formula & symmetry & system & method & remark & result \\
\hline
hexagonal close-packed metallic lead & - & started as hcp & HSE12s & - & density of states within about 0.2 eV of the Fermi energy 0.480 states/eV per atom; mean Fermi velocity ⟨v$_F$⟩ 13.26 10⁵ m/s \\
tetragonal VRu & #123 & - & r²SCAN & - & density of states within about 0.2 eV of the Fermi energy 1.538 states/eV per atom; mean Fermi velocity ⟨v$_F$⟩ 3.156 10⁵ m/s \\
cubic FeGaSi & #216 & - & r2SCAN-L & doubtful: a missing or small moment may come from starting with too little spin, or none & density of states within about 0.2 eV of the Fermi energy 0.832 states/eV per atom; mean Fermi velocity ⟨v$_F$⟩ 4.180 10⁵ m/s \\
tetragonal Ta$_3$TiRh$_2$ & #99 & - & HSE06 & - & density of states within about 0.2 eV of the Fermi energy 0.552 states/eV per atom \\
Ti3Ru & Immm & - & optB88-vdW & - & density of states within about 0.2 eV of the Fermi energy 1.142 states/eV per atom; mean Fermi velocity ⟨v$_F$⟩ 2.685 10⁵ m/s \\
AuSn & P6/mmm & - & vdW-DF2 & - & density of states within about 0.2 eV of the Fermi energy 0.565 states/eV per atom \\
hexagonal Sc$_3$CuAl$_3$Ge$_2$ & #189 & - & TASK & doubtful & density of states within about 0.2 eV of the Fermi energy 0.444 states/eV per atom \\
trigonal V$_4$Au$_2$CN & #164 & - & HSE06 & - & density of states within about 0.2 eV of the Fermi energy 0.446 states/eV per atom \\
hexagonal RhCuAl$_2$ & #186 & - & LDA (VWN) & - & density of states within about 0.2 eV of the Fermi energy 0.385 states/eV per atom \\
trigonal HfTiSe$_2$Te$_2$ & #156 & - & HSE06 & - & density of states within about 0.2 eV of the Fermi energy 0.157 states/eV per atom \\
IrAl3 & Pm-3n & - & PBEsol & - & density of states within about 0.2 eV of the Fermi energy 0.187 states/eV per atom \\
CrB-type yttrium monosilicide & - & - & r2SCAN+SOC & - & density of states within about 0.2 eV of the Fermi energy 0.480 states/eV per atom; mean Fermi velocity ⟨v$_F$⟩ 4.637 10⁵ m/s \\
cubic TiNbVW & #216 & - & AM05 & - & density of states within about 0.2 eV of the Fermi energy 1.634 states/eV per atom; mean Fermi velocity ⟨v$_F$⟩ 3.909 10⁵ m/s \\
TiTaNbIr & F-43m & -1.5% biaxial strain in the (001) plane & MS1 & - & density of states within about 0.2 eV of the Fermi energy 0.715 states/eV per atom; mean Fermi velocity ⟨v$_F$⟩ 3.736 10⁵ m/s; E(ε) − E(0) 8.887 meV per atom; average in-plane normal stress (+ tensile, − compressive) -5.836 GPa \\
tetragonal Cd$_3$Zr & #123 & - & SCAN+rVV10 & - & density of states within about 0.2 eV of the Fermi energy 0.415 states/eV per atom; mean Fermi velocity ⟨v$_F$⟩ 7.215 10⁵ m/s \\
orthorhombic ReNbB$_2$ & #38 & - & HSEsol & - & density of states within about 0.2 eV of the Fermi energy 0.329 states/eV per atom; mean Fermi velocity ⟨v$_F$⟩ 7.082 10⁵ m/s \\
rhombohedral Ga$_5$As$_2$Sb$_3$ & #160 & - & AM05 & - & density of states within about 0.2 eV of the Fermi energy 0.033 states/eV per atom \\
trigonal Mg$_2$Ti$_4$CN & #164 & - & LDA & - & density of states within about 0.2 eV of the Fermi energy 0.742 states/eV per atom \\
cubic Sr$_2$AgAl & #225 & - & r2SCAN-L & - & density of states within about 0.2 eV of the Fermi energy 0.847 states/eV per atom; mean Fermi velocity ⟨v$_F$⟩ 4.361 10⁵ m/s \\
orthorhombic AuSnSb & #31 & on the lattice of NiSnSb & r²SCAN & - & density of states within about 0.2 eV of the Fermi energy 0.395 states/eV per atom; polarization-averaged intraband plasma energy 5.713 eV; direction-averaged resistivity scaling figure of merit (ρ$_{0λ}$) 13.01 10⁻¹⁶ Ω m² \\
rhombohedral BaCaAuGa & #160 & - & HSE06 & - & density of states within about 0.2 eV of the Fermi energy 0.537 states/eV per atom \\
rhombohedral C$_2$GeSi$_7$ & #160 & - & r2SCAN+SOC & - & density of states within about 0.2 eV of the Fermi energy 0.105 states/eV per atom \\
tetragonal YCu$_3$P & #107 & on the lattice of YRh3P & HSE06 & - & density of states within about 0.2 eV of the Fermi energy 0.287 states/eV per atom \\
cubic MoWV$_4$ & #216 & - & AM05 & - & density of states within about 0.2 eV of the Fermi energy 0.568 states/eV per atom \\
TaVW2 & P2/m & on the lattice of TaNbW2 & SG4 & - & density of states within about 0.2 eV of the Fermi energy 0.983 states/eV per atom; mean Fermi velocity ⟨v$_F$⟩ 4.166 10⁵ m/s \\
tetragonal Tl$_2$At$_3$ & #141 & - & r²SCAN & doubtful: the k-mesh, or the interpolation on it, may be too coarse & density of states within about 0.2 eV of the Fermi energy 0.121 states/eV per atom \\
trigonal Ta$_3$MoN$_2$ & #156 & - & AM05 & - & density of states within about 0.2 eV of the Fermi energy 0.482 states/eV per atom \\
rhombohedral Ge$_2$MnSe$_4$ & #166 & at 1 GPa & r²SCAN & - & density of states within about 0.2 eV of the Fermi energy 0.380 states/eV per atom; spin polarisation near the Fermi level 48.50 %; maximum local spin moment 3.925 μB \\
tetragonal Ca$_2$RhLiN & #123 & on the lattice of Ca2RhAgN & r2SCAN+D3(BJ)-ATM & - & density of states within about 0.2 eV of the Fermi energy 0.485 states/eV per atom \\
monoclinic Ta$_2$Nb$_2$Pt & #8 & +3.6% uniaxial strain along [010] & LDA & - & density of states within about 0.2 eV of the Fermi energy 0.793 states/eV per atom; E(ε) − E(0) 11.86 meV per atom; σ (uniaxial, tension positive) 5.853 GPa \\
trigonal TiPt$_2$Se$_4$Te$_2$ & #164 & +1% uniaxial strain along [11-20] & v2-sregTM & - & density of states within about 0.2 eV of the Fermi energy 0.346 states/eV per atom; spin polarisation near the Fermi level 52.82 %; maximum local spin moment 0.242 μB \\
orthorhombic HfIr$_2$ & #65 & - & HSE06 & - & density of states within about 0.2 eV of the Fermi energy 0.442 states/eV per atom \\